Compound, Space group, Case, Functional, Remark, Energy of formation [eV per atom]
SnSiO3, Cmcm, -, WC, doubtful: it includes the strain energy of another functional's geometry, -1.94
Li4SrGe3, No. 123, -, hybrid DFT (HSE06), -, -0.28
PtV2Nb2, No. 6, Pm atomic arrangement with 52% mixed pairs, AM05, doubtful: it includes the strain energy of another functional's geometry, -0.18
MoCo2Al, Fm-3m, -, DFT-PBEsol, -, -0.20
BiY2S, No. 227, -, DFT-PBEsol, -, -1.51
Hf5Si2N3, R-3m, -, DFT (r2SCAN), -, -1.32
Bi2Au4Ca, No. 166, -, PET-MAD-S 1.6 (machine-learned potential), -, -0.20
Al7N3Sb2As2, No. 1, -, PBEsol+D3, doubtful: it includes the strain energy of another functional's geometry, -0.52